[r²SCAN] SrHg2Al2 [No. 139] (remark: without LO-TO splitting): ω_max(Γ) = 227 cm⁻¹
[r²SCAN] Fe2Pd [No. 65] (remark: doubtful: it relaxed to a cell whose proportions differ from the given one's by over 8%; without LO-TO splitting): ω_max(Γ) = 264 cm⁻¹
[r²SCAN] ordered Cs0.25K0.25Rb0.5LiTe [No. 107], (001) plane strained biaxially by +0.75% (remark: without LO-TO splitting): ω_max(Γ) = 315 cm⁻¹
[MACE-MPA-0 (machine-learned potential)] W5Ag [No. 65], (001) plane strained biaxially by -2% (remark: without LO-TO splitting): ω_max(Γ) = 179 cm⁻¹